Calculated properties

According to PBEsol, KLaHf2O6 [#38] (at a pressure of 8 GPa) has a cell volume per atom of 13 Å3/atom.

According to r²SCAN, Ga4Cl7 [#166] (at a pressure of 4 GPa) has a reciprocal of the direction-averaged inverse hole effective mass of 2.062 mₑ.